Calculated properties

compound  symmetry  case  method  remark  ⁹¹Zr anisotropic hyperfine coupling constant b (A∥ = a + 2b) [MHz]
monoclinic ZrO2  P21/c  Ge on Zr's site next to La on Zr's site, charge 0, spin 1/2, about C1 symmetry, nucleus: Zr with 7 O at 2.02 to 2.37 Å, 2.13 Å from the atom with the most spin  DD-PBE0 on HSE06 geometries  a lower, rearranged state exists; the isotropic part lacks core polarization  -0.69